First-principles data

crystal  symmetry  case  theory  remark  result
WAu  Pm-3m  -  WC  doubtful: it includes the strain energy of another functional's geometry  ΔH_mix from the Im-3m end members W and Au 754.0 meV/atom
CrB-type ScSi  Cmcm  Si-site Ir (Ir_Si), 1 of 14 replaced  PBEsol  -  substitution energy E_sub 0.48 eV
CdI2-type ZrTe2  -  Zr-site Pb (Pb_Zr), 1 of 9 replaced  LDA  -  substitution energy E_sub 3.15 eV
InTeI  C2/m  neutral In-on-Te antisite, 36-atom cell, from the pure elements  r2SCAN+D3(BJ)-ATM  doubtful: it includes the strain energy of another functional's geometry  defect formation enthalpy ΔHf 2.24 eV
Nb2CuAl3  P63/mmc  -  PET-OMat-S (machine-learned potential)  -  bulk modulus B0 142 GPa
Ba2GaNbO6 (barium gallium niobium oxide)  P4/mmm  neutral Nb vacancy defect (v_Nb), vs. pure elements, 40 atoms/cell  PBEsol  -  defect formation enthalpy ΔHf 15.34 eV
intermetallic NiAg2Cu2Ir2  Cm  -  MACE-MPA-0 (machine-learned potential)  -  θD from the mean sound velocity 268.1 K
Al2 Ga2 N1 P3  Cm  (010) surface plane, 7.3 Å thick film  r2SCAN+SOC  -  electron affinity (EA) 3.83 eV
intermetallic Ta2Co12AlGa  I4/mmm  -  AM05  -  DOS within ~0.4 eV of EF 1.255 states/eV per atom; spin polarization near EF -54.60 %; largest atomic spin magnetic moment 1.468 μB
Ba3 In2 O5 Se1  P4/mmm  -  HSE06  -  unit cell dimension a 4.213 angstrom; cell length c 11.74 angstrom; crystallographic density Dx 6.381 g/cc; average distance from each atom to its closest neighbor 2.418 angstrom; average distance from Se to its 22 nearest neighbors 3.868 angstrom
intermetallic TaMn  -  (110)-cut slab, ~13 Å thick, outermost Mn replaced by Co  PBEsol  -  DOS within ~0.2 eV of EF 0.443 states/eV per atom
Cu3Si (copper silicide)  -  (0001)-cut slab, roughly 8 angstroms thick  rVV10  -  DOS within ~0.2 eV of EF 0.274 states/eV per atom